DFT results

Crystal  Case  Functional  Remark  Energy of the heaped or upright form less the flat-lying form [eV]
Al_4 on bare Si(100)-p(2×2) featuring buckled surface dimers, no passivation  unreacted with the surface  r2SCAN+rVV10  this method missed its lab check  1.92